Formula & Symmetry & System & Method & Remark & Result \\
\hline
Mg4B15Ge & Cm & middle pair & CHGNet 0.3.0 (machine-learned potential) & - & interaction energy of the pair (negative for attraction) -0.103 eV \\
AlGaSe$_{3}$ & - & neutral Se-site vacancy (V$_\text{Se}$) (next to 2 Al and 1 Ga) in a sheet, supercell of 60 atoms & DFT-LDA & doubtful & electron affinity 4.30 eV \\
Bi$_{2}$SSeI$_{2}$ & Pm & - & rVV10 & without LO-TO splitting & highest zone-center phonon frequency 227 cm-1 \\
Ga7P2As5 & Cm & neutral As vacancy (site 5 of 5), 28-atom cell, from the pure elements & HSE & doubtful: it includes the strain energy of another functional's geometry & formation energy 3.83 eV \\
Ga$_{6}$InP$_{2}$As$_{5}$ & Imm2 & neutral Ga-site vacancy (V$_\text{Ga}$) (site 5 of 6), supercell of 28 atoms & GGA-PBEsol & - & calculated widest gap near the Fermi level 0.386 eV; calculated gap between filled and empty levels 0.000 eV \\
Ca3CuIn3Si2 & P-62m & - & r²SCAN & - & formation energy -0.47 eV/atom \\
SnIn$_{4}$Zn$_{3}$Ba$_{2}$ & P-4m2 & - & HISS & - & density of states within about 0.4 eV of the Fermi level 0.309 states/eV per atom \\
AgNi$_{4}$La$_{2}$P$_{3}$ & P-4m2 & neutral Ag on the Ni site (Ag$_\text{Ni}$) (site 3 of 3), supercell of 30 atoms & r²SCAN & - & density of states within about 0.4 eV of the Fermi level 0.504 states/eV per atom \\